Q: What does GGA-PBEsol give for orthorhombic W5Ni [Cmmm]?
A: The B0 is 303 GPa.

Task: estimate the PET-OMat-S (machine-learned potential) result for orthorhombic Co3PtPdNi7 [Fmmm].
Answer: B0 180 GPa

Q: What does PET-OMat-S (machine-learned potential) give for trigonal RbCrVCl6 [P-31m]?
A: The B0 is 18 GPa.

Task: estimate the PET-OMat-S (machine-learned potential) result for trigonal Co2PdSi2 [P3m1].
Answer: B0 157 GPa

Q: What does PET-OMat-S (machine-learned potential) give for Pt5NiPd4 [P4/mmm]?
A: The B0 is 205 GPa.

Task: estimate the PET-MAD-S 1.6 (machine-learned potential) result for rhombohedral Hf3MoN3 [R3m].
Answer: B0 205 GPa

Task: estimate the MACE-MPA-0 (machine-learned potential) result for Ga2AlAs3 [Cmc21] (Cmc21 order with 33% unlike pairs).
Answer: B0 72 GPa

Task: estimate the N12 result for NaCaP [F-43m].
Answer: B0 42 GPa

Task: estimate the r²SCAN result for monoclinic Ag2Al2SeS3 [C2].
Answer: B0 67 GPa

Task: estimate the r²SCAN result for cubic Ba2CdWO6 [Fm-3m] (using the Ba2ZnWO6 cell parameters).
Answer: B0 205 GPa

Q: What does PET-MAD-S 1.6 (machine-learned potential) give for CaPdGaGe [R3m]?
A: The B0 is 70 GPa.

Task: estimate the PET-MAD-S 1.6 (machine-learned potential) result for hexagonal Sn2Se [P63/mmc].
Answer: B0 46 GPa

Task: estimate the MACE-MPA-0 (machine-learned potential) result for Sc4ZrNi5 [P4/mmm].
Answer: B0 108 GPa

Task: estimate the r²SCAN result for Os4Pd5 [I4/mmm].
Answer: B0 261 GPa

Task: estimate the PET-OMat-S (machine-learned potential) result for orthorhombic Li3CuI4 [Amm2].
Answer: B0 19 GPa

Q: What does GGA-PBEsol give for trigonal Li2ThAs2 [P-3m1]?
A: The B0 is 56 GPa.

Q: What does MACE-MPA-0 (machine-learned potential) give for trigonal MgZn5S3Te3 [P3m1]?
A: The B0 is 44 GPa.

Task: estimate the MACE-MPA-0 (machine-learned potential) result for tetragonal OsNi6Cu [P4/mmm].
Answer: B0 210 GPa

Task: estimate the MACE-MPA-0 (machine-learned potential) result for TiC [P-6m2] (remark: doubtful: the cell is unstable against strain in DFT).
Answer: B0 246 GPa
Experiment gives TiC (NaCl structure, Fm-3m) a bulk modulus of 242 GPa (from elastic constants).

Task: estimate the PET-MAD-S 1.6 (machine-learned potential) result for tetragonal Y2Ga2Ti2N [I4/mmm].
Answer: B0 58 GPa

Task: estimate the GGA-PBEsol result for tetragonal Gd3Se2F4 [I4/mmm].
Answer: B0 87 GPa

Q: What does GGA-PBEsol give for rhombohedral NaSbSe2 [R-3m]?
A: The B0 is 39 GPa.

Q: What does GGA-PBEsol give for tetragonal Ba2GaAgO4 [P4/mmm]?
A: The B0 is 96 GPa.

Task: estimate the SevenNet-l3i5 (machine-learned potential) result for monoclinic Co2Ni2CuAl5 [P2/m].
Answer: B0 156 GPa